DFT results

DD-PBE0 on HSE06 geometries predicts that an Os substitutional on Ti in antiferrodistortive SrTiO₃ (charge +2, spin 1, about C1 symmetry, nucleus: Sr with 12 O at 2.66 to 2.88 Å, 3.42 Å from the atom with the most spin, mean of 2 alike) (remark: some of the distortion may be the host's own; the isotropic part lacks core polarization) has an isotropic HFC of ⁸⁷Sr of -0.65 MHz and a dipolar hyperfine coupling constant T of ⁸⁷Sr (A∥ = a_iso + 2T) of -0.13 MHz.